DFT results

When Li on Ga's site next to S on O's site in beta-Ga2O3 (C2/m) (charge -1, spin 1/2, on the Ga site with 4 O at a mean 1.84 Å and the O site with 3 Ga at a mean 1.91 Å, about Cs symmetry, nucleus: S with 2 Ga at 2.30 Å and 1 Li at 2.37 Å, part of the defect and with the most spin) is calculated with HSE06 (remark: this charge is never the stable one), the quadrupole coupling eQVzz/h of ³³S is -36.2 MHz, the field-gradient asymmetry η is 0.15, the net spin on the atom (in its Voronoi cell) is 0.747 electrons, the net s spin on the atom (in its PAW sphere) is 0.015 electrons, the net p spin on the atom (in its PAW sphere) is 0.474 electrons and the net d spin on the atom (in its PAW sphere) is 0.001 electrons. When S on O's site next to Sc on Hf's site in monoclinic HfO2 (P21/c) (charge 0, spin 1/2, on the O site with 3 Hf at a mean 2.08 Å, about C1 symmetry, nucleus: S with 2 O at 2.35 to 2.62 Å, 1 Sc at 2.41 Å and 3 Hf at 2.44 to 2.85 Å, part of the defect and with the most spin) is calculated with HSE06 (remark: this charge is never the stable one), the quadrupole coupling eQVzz/h of ³³S is -33.4 MHz, the field-gradient asymmetry η is 0.20, the net spin on the atom (in its Voronoi cell) is 0.542 electrons, the net s spin on the atom (in its PAW sphere) is 0.015 electrons, the net p spin on the atom (in its PAW sphere) is 0.356 electrons and the net d spin on the atom (in its PAW sphere) is 0.005 electrons.